{"formula": "Sr4Sn3Si", "sg": "No. 25", "case": "uniaxial strain ∥ [001]: -1.5%", "xc": "MACE-MPA-0 (machine-learned potential)", "strain energy [meV per atom]": 1.550, "σ (uniaxial, tension positive) [GPa]": -1.007}
{"formula": "Ruddlesden-Popper strontium orthostannate", "sg": "No. 139", "case": "uniaxial strain ∥ [110]: -2%", "xc": "PET-OMAD-S (machine-learned potential)", "strain energy [meV per atom]": 2.751, "σ (uniaxial, tension positive) [GPa]": -3.006}
{"formula": "CdAg3", "sg": "No. 194", "case": "biaxially strained by +0.75% in the (0001) plane", "xc": "CHGNet 0.3.0 (machine-learned potential)", "strain energy [meV per atom]": 0.487, "⟨σ_∥⟩ (tension positive) [GPa]": 0.521}
{"formula": "In2Ga2P3Sb", "sg": "No. 8", "case": "ε_biax = +3% in the (010) plane, all other strains zero", "xc": "DFT (PBEsol)", "strain energy [meV per atom]": 19.52, "⟨σ_∥⟩ (tension positive) [GPa]": 4.032}
{"formula": "W3Mo3Pt2", "sg": "No. 115", "case": "biaxially strained by +2.4% in the (001) plane", "xc": "PET-OMat-S (machine-learned potential)", "strain energy [meV per atom]": 10.09, "⟨σ_∥⟩ (tension positive) [GPa]": 4.052}
{"formula": "MgSc2S4", "sg": "Fd-3m", "case": "+1.5% uniaxial strain along [001]", "xc": "PET-MAD-S 1.6 (machine-learned potential)", "strain energy [meV per atom]": 0.865, "σ (uniaxial, tension positive) [GPa]": 0.888}
{"formula": "CrB-type yttrium monosilicide", "sg": "No. 63", "case": "applied [001]–[010] shear of +0.75%", "xc": "PET-MAD-S 1.6 (machine-learned potential)", "strain energy [meV per atom]": 0.174, "shear stress component [GPa]": 0.357}
{"formula": "TiPdAu", "sg": "No. 107", "case": "ε = -3% along [110], all other strain components zero", "xc": "r2SCAN meta-GGA", "remark": "doubtful", "strain energy [meV per atom]": 15.79}
{"formula": "HgZnSeTe", "sg": "No. 31", "case": "uniaxial strain ∥ [100]: +0.5%", "xc": "PET-OMAD-S (machine-learned potential)", "strain energy [meV per atom]": 0.094, "σ (uniaxial, tension positive) [GPa]": 0.218}
{"formula": "nickel oxide", "sg": "No. 166", "case": "uniaxial strain ∥ [1-100]: +1.5%", "xc": "PET-OMat-S (machine-learned potential)", "strain energy [meV per atom]": 1.380, "σ (uniaxial, tension positive) [GPa]": 3.273}
{"formula": "PdPt4", "sg": "No. 12", "case": "uniaxial strain ∥ [010]: -1%", "xc": "SevenNet-l3i5 (machine-learned potential)", "strain energy [meV per atom]": 0.885, "σ (uniaxial, tension positive) [GPa]": -1.856}
{"formula": "HfCoGe", "sg": "Pnma", "case": "-1.2% biaxial strain in the (001) plane", "xc": "MACE-MPA-0 (machine-learned potential)", "strain energy [meV per atom]": 3.299, "⟨σ_∥⟩ (tension positive) [GPa]": -2.856}